Computed values

[r2SCAN+rVV10] B6As(10-11)/Si(110) interface: work of separation = 4.13 J/m², shortest distance across = 1.99 Å, interface dipole = 0.78 eV
[a dielectric-dependent hybrid with spin–orbit coupling] junction between BaSnO3 and SrZr0.5Ge0.5O3, pseudomorphic on Ca0.5Pb0.5Hf0.25Sn0.75O3(001) (remark: this method failed a lab check: barrier for electrons): electron barrier from the first layer into the second = 3.244 eV